DFT results

## threefold-coordinated Ga atom with one dangling bond and three N neighbours, near the interface between Si₃N₄ and the polar faces of Al₀.₂₅Ga₀.₇₅N, 0.6 Å into the Al0.25Ga0.75N from interface 1, the metal face, (0001), of Al0.25Ga0.75N against Si3N4, total charge 0, reaction: Ga• + H2O → Ga-OH + H
HSE06 hybrid DFT results
remark: one path at one site in one model; the bonds that change differ from those named; a higher saddle may be missing; not checked against measurements
relative energy of the transition state (zero: separated neutral dangling bond and H₂O gas molecule): 0.87 eV

## wurtzite GaN co-doped with Ca (8.33% of cation sites) and Hf (8.33% of cation sites), (0001) layer biaxially strained by 0%, one Ga₄₀Ca₄Hf₄N₄₈ quasirandom cell, no configurational averaging
r2SCAN+rVV10 results
density (ρ): 6.231 g/cm³
effective frequency of polar phonons polarised perpendicular to c: 525 cm^-1
ω_eff,∥ of the polar phonons (∥ c): 475 cm^-1

## amorphous In-Zn oxide (In:Zn = 1:5), Zn atom (bonded to 4 O at 1.91 to 2.07 Å), defect-free, quenched sample 2
LAK on r2SCAN geometries results
remark: such values missed their lab check; a learned potential made the glass
⁶⁷Zn quadrupole coupling C_Q (eQV_zz/h): 25.1 MHz

## wurtzite Al₀.₇₅Sc₀.₂₅N containing 8.33 at.% gadolinium relative to total cations, σ = 0, single SQS configuration, Al₃₂Sc₁₂Gd₄N₄₈
DFT-LDA results
remark: the same calculation in r2SCAN+rVV10 missed its lab check
kt2 (electromechanical coupling): 19.9 %

## gas-phase dissociation Se(vinyl)2 → Se(vinyl) + C2H3
PBE0-D3(BJ)//ωB97X-D3(BJ) results
remark: not checked against measurements
bond strength (BDE, 0 K): 2.99 eV

## beta-gallia, Ge_Ga center, 1 × 10²⁰ defects per cm³ on tetrahedral gallium sites, each of charge +1, excluding scattering by free electrons and holes
r2SCAN + T-matrix and Boltzmann transport results
remark: this method missed its lab check on dopants that give free carriers; the defect's scattering is probably a little low; the longest shear waves are probably too slow
avg. phonon-defect scattering rate (ΔIFC only, f = 1 THz): 0.024 ns⁻¹

## amorphous In-Ga-Zn oxide (In:Ga:Zn = 2:1:1), hydroxyl's O at interstitial H (charge -1; with two electrons trapped on metals)
HSE06 ΔSCF on r2SCAN geometries results
remark: a learned potential made the glass; most sites may ionize in a larger cell; some sites aren't minima in HSE06; most sites include a lasting rearrangement of the glass; most sites are probably less stable than at charge +1
1σ scatter in ΔE_B(O 1s) over 27 sites: 0.60 eV

## reaction CH₃CCl₃(g) + e⁻ → CH₃CCl₂(g) + Cl⁻(g), parent molecule: 1,1,1-trichloroethane
PBE0-D3(BJ)//ωB97X-D3(BJ) results
remark: not checked against measurements
0 K thermochemical threshold energy: -0.52 eV

## short-circuited TiB₂(0001)/Al₀.₇₅Sc₀.₂₅N(0001)/TiB₂(0001) capacitor with a wurtzite film and B-terminated electrodes, 8 cation planes thick, ordered alloy with zigzag chains of the rarer cation, AlB2-type TiB2 strained to fit the film, abrupt single-domain model, at the interface that the polarization points away from
r2SCAN+rVV10 results
remark: not checked against measurements; the electrode is strained by up to 6.8%
interfacial N–B contact density (N in the film, B in the electrode): 11.1 per nm²
minimum d(N–B) across the interface (film N, electrode B): 1.57 angstrom
average contact length d_avg from nitrogen in the film to boron in the electrode: 1.58 angstrom
interfacial Sc–B contact density (Sc in the film, B in the electrode): 16.7 per nm²
minimum d(Sc–B) across the interface (film Sc, electrode B): 2.65 angstrom
average contact length d_avg from scandium in the film to boron in the electrode: 2.80 angstrom

## nickel (Ni), Ga_Ni center
RPBE results
remark: this method missed its lab check
change in defect formation energy at -1.5% volumetric strain under hydrostatic deformation: 41 meV
change in defect formation energy at +1.5% volumetric strain under hydrostatic deformation: -40 meV
change in defect formation energy at -2% biaxial strain in the (111) plane: 78 meV
change in defect formation energy at +2% biaxial strain in the (111) plane: -75 meV
formation energy change ΔE_form (uniaxial stress ∥ [100], -1% strain): 7 meV
formation energy change ΔE_form (uniaxial stress ∥ [100], +1% strain): -8 meV

## amorphous InGaZnO₄ film surface with an areal OH density of 6.9/nm², HfCl4 adsorbed on a full inhibitor layer of aniline (bound by aniline + OH* → C6H6N* + H2O; 4.3 per nm²), supercell area of 1.16 nm²
transition-state theory on rev-vdW-DF2//r2SCAN+rVV10 results
remark: not checked against measurements; one patch of a glass that a learned potential made; the slab has a lower form; with estimated vibrations
log10(k_des/s⁻¹) for molecular desorption at 150 °C: 12.6

## clean Ru(0001), reaction HfCp(NMe2)3 → C11H22HfN3* + H* (by C-H scission; HfCp(NMe2)3 = (cyclopentadienyl)tris(dimethylamido)hafnium) at a full inhibitor layer of 3-hexyne (bound by hexyne → C6H9* + ½ H2; 3.2 per nm²), less one molecule per cell,, supercell area of 1.57 nm²
r2SCAN+rVV10 results
reacting C···H separation at the transition state: 1.70 angstrom
reacting H···Ru separation at the transition state: 1.74 angstrom
reacting C···Ru separation at the transition state: 2.48 angstrom

## a 4-layer stack of WSe2 in AbA BaB AcA CaC stacking, sites lettered from the bottom, anions in capitals
rev-vdW-DF2 results
remark: not checked against measurements
V_2 − V_1 (mean electrostatic potential at each layer's atoms, layers numbered from the bottom): 9.2 mV
V_3 − V_2 (mean electrostatic potential at each layer's atoms, layers numbered from the bottom): -51.8 mV
V_4 − V_3 (mean electrostatic potential at each layer's atoms, layers numbered from the bottom): -10.7 mV

## gaseous GaFCl2, name: dichlorofluorogallium
ωB97X-D3(BJ) results
Hirshfeld partial charge on gallium: 0.62 e
Hirshfeld partial charge on fluorine: -0.29 e
Hirshfeld charge per Cl atom: -0.17 e

## the gas-phase reaction Si(CH3)3(NHSi(CH3)3) + Si(O)(OSiH3)3 → Si(CH2)(CH3)2(NHSi(CH3)3) + Si(OH)(OSiH3)3, second reactant: a molecular model of a non-bridging oxygen, which is an Si-O radical; surface modeled: silica
PW6B95-D3(BJ)//ωB97X-D3(BJ) results
remark: not checked against measurements
H(products) − H(reactants) at 298 K: -79.4 kJ mol⁻¹

## bare, unpassivated (10-10) GaN, surface Ga atom (bonded to 3 N, and to Cl of the adsorbate; level with the adsorbate-free surface's top heavy atom) beside reacted MoO2Cl2 (split into ClMoO2 (on Ga and N) and Cl (on Ga)), at a coverage of 1.01/nm²
r2SCAN on r2SCAN+rVV10 geometries results
remark: other products may be lower
ground-state Bader charge of Ga: 1.63 e
atoms-in-molecules (AIM) charge on Ga with the core vacancy present and its charge counted: 1.94 e

## unsupported 8-cation-layer Hf₀.₅Zr₀.₅O₂ (112) slab cleaved from the tetragonal P42/nmc phase, 3 NH₃ adsorbed on each side of the slab per 37 Å² cell, Hf and Zr on alternating planes, indexed to a 3.6 × 3.6 × 5.2 Å bulk cell
r2SCAN on r2SCAN+rVV10 geometries results
remark: not checked against measurements; it may have no barrier to the lower form; rough, as the bare film leaves this phase; only metastable
E_ads per NH₃ on the clean slab (negative if exothermic): -0.830 eV

## amorphous InGaZnO_x (In/Ga/Zn molar ratio 1/3/2), O atom (bonded to 2 Ga and 1 Zn at 1.85 to 1.88 Å), quenched sample no. 4, free of defects
LAK on r2SCAN geometries results
remark: such values missed their lab check; a learned potential made the glass
C_Q (e²qQ/h) of ¹⁷O: 5.53 MHz

## clean W(110), reaction MoOCl4 → MoOCl3* + Cl* at a full inhibitor layer of aniline (bound by aniline → C6H6N* + ½ H2; 2.0 per nm²), supercell area of 1.48 nm²
rev-vdW-DF2//r2SCAN+rVV10 results
remark: not checked against measurements
apparent activation energy relative to the separated reactants: -4.48 eV
activation energy E_a referenced to the adsorbed state: 0.58 eV
reaction energy from the separated reactants to the adsorbed products: -4.78 eV

## the gas-phase dissociative electron attachment e⁻ + GaF2I → GaFI + F⁻
ωB97M-V//ωB97X-D3(BJ) results
remark: not checked against measurements
0 K thermochemical threshold energy: 1.70 eV

## third transition state in the aqueous cleavage of the Al-O bond of Al(OH)2(H2O)-OSi(OH)3 (a cluster model of a silicate of Al) by HCl, 3 further explicit waters, etchant at 1 mol/L, its parts already together, a path on which the metal first binds the new group; at this point: Al-O breaks
B3LYP-D4/C-PCM results
Al–O distance to the leaving group: 2.448 angstrom
abs(ν_imag): 85 cm^-1

## SiMe3(NEt2) adsorbed on amorphous Si3N4 with 4.3 NH2 and 4.3 NH per nm², coverage 0.86 per nm², intact
ωB97M-V//r2SCAN+rVV10 results
remark: not checked against measurements; one small patch, and a learned potential made the glass; the surface is metastable, as it has a lower form
binding energy to the surface (negative if bound): -0.92 eV

## CF3 adsorbed on hydroxylated monoclinic ZrO2(-111), with 4.5 bridging OH per nm², coverage 0.75 per nm², intact
r2SCAN+rVV10 results
remark: the gap nearly closes, so it's sensitive to the cell and method; a bond of the surface opens
Bader charge on the adsorbate (net, positive for electron loss): 0.50 e
vacuum level shift ΔE_vac due to adsorption: 0.47 eV
absolute Hirshfeld spin moment of the adsorbate: 0.00 μB

## aqueous half-reaction [Ir(NH3)5(H2O)]⁴⁺ + e⁻ ⇌ [Ir(NH3)5(H2O)]³⁺
LC-ωPBE-D3(BJ)/SMD//B3LYP-D4 with no outer waters and a literature proton hydration energy results
remark: the same calculation in ωB97M-V/SMD missed its lab check; the method's mean absolute error on like measurements is 0.44 V
standard reduction potential E° versus the standard hydrogen electrode: 2.81 V